Task: estimate the PBEsol result for a Nb atom occupying a Cu lattice site (Nb_Cu) in rhombohedral perovskite LaCuO3 (sublattice concentration 1/8) (remark: doubtful: two programs disagree under PBEsol).
Answer: substitution energy -7.3 eV

Q: What does r²SCAN give for a P atom occupying an As lattice site (P_As) in BaRh2GaAs (barium rhodium gallium arsenide) (I4mm) (sublattice concentration 1/5)?
A: The substitution energy is -0.5 eV.

Task: estimate the LDA result for Si substituting for Ga in ScGaN2 (P3m1) (1 in 9) (remark: doubtful: it includes the strain energy of another functional's geometry).
Answer: substitution energy -0.2 eV

Task: estimate the HISS result for the (010) surface plane of tin monosulfide (SnS) (P212121) (14.8 Å slab).
Answer: ionization energy 5.5 eV
Measurements on SnS (Pnma) find an ionisation energy of 4.71 eV (single crystal, 300 K, XPS).